Calculated properties

formula & case & theory & remark & result \\
\hline
OSG (SiCOH) with one methyl group per three Si atoms (modeled as Si30C10O55H30) & one NH3 molecule, at one cell's bottleneck, centred 1.92 Å from the nearest atom of the undisturbed glass, closest contact N to H 2.20 Å & r2SCAN on r2SCAN+rVV10 geometries & not checked against measurements; the glass is a bond-switching model & bottleneck energy of the easiest permeation path through the glass, relative to the permeant in vacuum 0.06 eV; bottleneck energy of the easiest diffusion path through the glass, relative to the most stable site 0.22 eV \\
Mn substituting for Co at the Σ11 (113)[1-10] symmetric tilt grain boundary in fluorite CoSi2 & 2.13 solute atoms per nm² & DFT-LDA & the functionals differ on the solute's moment & Mn impurity moment 0.61 Bohr magnetons \\